{"formula": "As1 Ba2 Cl2 Cs1", "sg": "No. 187", "xc": "revPBE", "remark": "doubtful", "hole effective mass mh* harmonically averaged over directions [m_0]": 1.601}
{"formula": "intermetallic Li₂CdSn", "sg": "No. 225", "xc": "PET-MAD-S 1.6 (machine-learned potential)", "wavenumber of the lowest-lying optical phonon at the Brillouin zone centre (negative if imaginary) [cm⁻¹]": 77.55}
{"formula": "barium calcium tin oxide (BaCaSn₂O₆)", "sg": "No. 123", "xc": "GGA-PBE", "E_f [eV per atom]": -2.1}
{"formula": "strontium lead zirconium oxide (SrPbZr₂O₆)", "sg": "No. 121", "case": "uniaxially strained by +1% along [100]", "xc": "GGA-PBEsol", "remark": "doubtful", "me* [m_0]": 0.49}
{"formula": "GeSiO4", "sg": "C2", "case": "at 6 GPa", "xc": "DFT-LDA", "volume per atom [Å^3/atom]": 12}
{"formula": "rubidium potassium dysprosium sulfide (RbKDy₂S₄)", "sg": "No. 12", "xc": "GGA-PBE", "E_f [eV per atom]": -1.8}
{"formula": "platinum telluride (PtTe)", "sg": "No. 225", "xc": "GGA-PBEsol", "E_f [eV per atom]": -0.2}
{"formula": "Ge2CO6", "sg": "C2", "xc": "GGA-PBEsol", "hole effective mass mh* harmonically averaged over directions [m_0]": 3.644, "Voigt–Reuss–Hill shear modulus [GPa]": 39.72, "Young's modulus (Voigt–Reuss–Hill average) [GPa]": 101.2, "Poisson's ratio (Voigt–Reuss–Hill average)": 0.274, "speed of sound (longitudinal, polycrystalline) [km/s]": 5.509}
{"formula": "LuTe (lutetium monotelluride)", "sg": "No. 194", "xc": "PW91", "density of electronic states g(E) within roughly 0.2 eV on either side of the Fermi level [states/eV per atom]": 0.826, "mean magnitude of the group velocity on the Fermi surface [10⁵ m/s]": 3.888}
{"formula": "As3 B4 In4 Sb5", "sg": "No. 25", "case": "uniaxially strained by +1.5% along [100]", "xc": "r²SCAN", "volume per atom [Å^3/atom]": 24}
{"formula": "HfTaV4N6", "sg": "P3m1", "case": "-0.8% biaxial strain in the (10-10) plane", "xc": "revPBE", "density of electronic states g(E) within roughly 0.4 eV on either side of the Fermi level [states/eV per atom]": 0.712}
{"formula": "intermetallic MgAl", "sg": "No. 227", "xc": "PET-OMat-S (machine-learned potential)", "volume per atom [Å^3/atom]": 19}